First-principles data

| crystal | case | theory | remark | electric quadrupole coupling constant C_Q of the O-17 nucleus [MHz] |
|---|---|---|---|---|
| low-density amorphous InGaZnO4 (5.53 g/cm³) | O atom (bonded to 1 Ga and 3 Zn; 2.74 Å from the defect) at interstitial H (charge -1; as H on metal; nearest metals Zn at 1.7 Å, In at 1.9 Å, Ga at 3.1 Å, Ga at 3.4 Å and Zn at 3.4 Å) | HSE06 on r²SCAN geometries | such values missed their lab check; a learned potential made the glass; usually not the lowest form at this charge | -2.38 |